Calculated properties

[r2SCAN+rVV10//rev-vdW-DF2] reaction Ru(C6H6)(chd)* + O* → Ru(cyclo[CH2CHCHCHCHCH])(C6H6)* + OH* on Ru(0001) precovered with 7.5 O per nm², 1.59 nm² cell, chd: 1,3-cyclohexadiene (remark: the same calculation in rev-vdW-DF2 missed its lab check on clean surfaces' barriers; the clean surface's cell may differ in width): ΔE_TS relative to the clean surface (gas-phase reference for both) = 0.52 eV
[r2SCAN+rVV10//rev-vdW-DF2] the reaction Rh(acac)3* → Rh(acac)2* + acac* on Rh(111) precovered with 5.1 H per nm², 1.57 nm² cell, acac: acetylacetonate (remark: the same calculation in rev-vdW-DF2 missed its lab check on clean surfaces' barriers; the energy of spin polarization is rev-vdW-DF2's; DFT didn't follow the whole path; the slab's lower magnetic state isn't used; the clean surface's value is doubtful): ΔE_TS relative to the clean surface (gas-phase reference for both) = 0.31 eV
[rev-vdW-DF2] the reaction MoCl5* → MoCl4* + Cl* on Si-terminated Mo3Si(110) precovered with 5.2 I per nm², 1.35 nm² cell (remark: this method missed its lab check on clean surfaces' barriers; it binds differently on the clean surface): ΔE_TS relative to the clean surface (gas-phase reference for both) = 2.22 eV
[optB88-vdW//rev-vdW-DF2] elementary step H₂O* → OH* + H* on the Si termination of tetragonal MoSi₂(112) at 14.5 nm⁻² O precoverage, slab cell with a surface area of 1.24 nm² (remark: the same calculation in rev-vdW-DF2 missed its lab check on clean surfaces' barriers; the layer has a lower arrangement that the search missed; the barrier may be too high, as the path starts above the reactants' lowest state; the surface itself rearranges; the layer rearranges into a higher form than its reference, and a lower one may exist; may include a further rebuilding of the surface): ΔE_TS relative to the clean surface (gas-phase reference for both) = 0.19 eV
[optB88-vdW//rev-vdW-DF2] the reaction MoF* → Mo* + F* on Mo(321) precovered with 5.4 F per nm², 1.11 nm² cell (remark: the same calculation in rev-vdW-DF2 missed its lab check on clean surfaces' barriers): ΔE_TS relative to the clean surface (gas-phase reference for both) = 0.92 eV
[r2SCAN+rVV10//rev-vdW-DF2] the reaction Ir(acac)3* → Ir(acac)2* + acac* on Ir(111) precovered with 3.7 NH per nm², 1.61 nm² cell, acac: acetylacetonate (remark: the same calculation in rev-vdW-DF2 missed its lab check on clean surfaces' barriers; the search may have missed a lower arrangement of the layer; the clean surface was searched harder than the layer; it binds differently on the clean surface; the clean surface's value is doubtful): ΔE_TS relative to the clean surface (gas-phase reference for both) = 1.09 eV
[RPBE//rev-vdW-DF2] reaction AlH3(N(CH3)3)* → AlH3* + N(CH3)3* on Al/Ni-terminated NiAl(110) precovered with 3.2 CH2CHCH2 per nm², slab cell with a surface area of 0.94 nm² (remark: only an estimate, as no saddle converged; the clean surface's value is doubtful; the top lies below the separated reactants or products): ΔE_TS relative to the clean surface (gas-phase reference for both) = 0.31 eV
[rev-vdW-DF2] reaction Ru(chd)(CO)3* → Ru(chd)(CO)2* + CO* on Ru/Si-terminated CsCl-type RuSi(110) precovered with 12.9 Si per nm², 1.7 nm² cell, chd: 1,3-cyclohexadiene (remark: this method missed its lab check on clean surfaces' barriers; the clean surface's value is doubtful; it binds differently on the clean surface): ΔE_TS relative to the clean surface (gas-phase reference for both) = 0.60 eV
[optB88-vdW//rev-vdW-DF2] fragmentation of adsorbed Si₃H₈ into adsorbed SiH₃SiH₂SiH₂ and one hydrogen adatom on the Si-terminated (111) face of C54 TiSi₂ precovered with chlorine at an areal density of 10.3 atoms/nm², slab cell with a surface area of 1.36 nm² (remark: the same calculation in rev-vdW-DF2 missed its lab check on clean surfaces' barriers; the layer has a lower arrangement that the search missed; the surface itself rearranges; counts from the reactant's rearranged layer; the top may be too high, as its layer is in a higher form than the reactant's; may include a further rebuilding of the surface; it binds differently on the clean surface): ΔE_TS relative to the clean surface (gas-phase reference for both) = 2.11 eV
[RPBE//rev-vdW-DF2] reaction Cu(acac)2* → Cu(CH3C(O)CHC(CH2)O)(acac)* + H* on Al-terminated θ-CuAl2(001) precovered with 5.5 C2H5 per nm², 1.83 nm² cell, acac: acetylacetonate (remark: the surface itself rearranges; the layer rearranges into a higher form than its reference, and a lower one may exist; it binds differently on the clean surface): ΔE_TS relative to the clean surface (gas-phase reference for both) = 6.34 eV
[optB88-vdW//rev-vdW-DF2] the reaction SiCl* + H* → HCl* + Si* on Co/Si-terminated CoSi(100) precovered with 16.2 Si per nm², 1.17 nm² cell (remark: the same calculation in rev-vdW-DF2 missed its lab check on clean surfaces' barriers; the barrier may be far too high, as the path may not begin at the reactant's lowest pose; the surface itself rearranges; the layer rearranges into a lower form than its reference; the layer is metastable; it binds differently on the clean surface): ΔE_TS relative to the clean surface (gas-phase reference for both) = 0.21 eV
[RPBE//rev-vdW-DF2] reaction ScBr* → Sc* + Br* on Al/Sc-terminated Al3Sc(111) precovered with 12.1 N per nm², slab cell with a surface area of 1.16 nm² (remark: the layer has a lower arrangement that the search missed; the barrier may be too high, as the path starts above the reactants' lowest state; the saddle has no imaginary mode on a rigid slab; the surface itself rearranges; the layer rearranges into a higher form than its reference, and a lower one may exist; may include a further rebuilding of the surface): ΔE_TS relative to the clean surface (gas-phase reference for both) = -2.43 eV